crystal & space group & system & functional & cell volume per atom [Å^3/atom] \\
\hline
Li$_{4}$GeCO$_{6}$ & C2 & under an applied pressure of 4 GPa & r2SCAN & 9.2 \\